| formula | system | functional | remark | stable charge across the gap of SnO [e] |
|---|---|---|---|---|
| regular Sn-Al bond with added 2 H near the interface of amorphous Al2O3 on SnO(001) | in the SnO, 0.7 Å away from interface 1 | TASK | one site in one model; shallow levels aren't counted; the passivant doesn't stay bonded at the defect; the defect moves or rebonds away from this site | 2 |